DFT results

At the r2SCAN+rVV10 level, BaCaRhGa (R3m) shows a magnitude of the Ca quadrupole coupling constant of 0.329 MHz, a highest NQR transition frequency for Ca of 0.070 MHz, a rhodium electric field gradient (Vzz) of 4.98 ×10²¹ V/m², an EFG asymmetry parameter η at the Rh site of 0.00, a gallium electric field gradient (Vzz) of 10.7 ×10²¹ V/m² and an EFG asymmetry parameter η at the Ga site of 0.00.
According to r²SCAN, SbO(AsO4) (P212121) has a magnitude of the As quadrupole coupling constant of 16.8 MHz and a highest NQR transition frequency for As of 9.07 MHz.